O interstitial at the asymmetric Σ27 (1 -4 1)/(-11 -4 5) grain boundary in fcc Ir (35.4° misorientation), site ranked 16 of 123 by stability with a machine-learned interatomic potential (1 = most stable), 1.06 solute atoms/nm²; RPBE (remark: not checked against measurements; the solute changed the boundary's structure); segregation energy E_seg, referenced to the lowest-energy site in bulk Ir (negative means segregation is favorable): -1.40 eV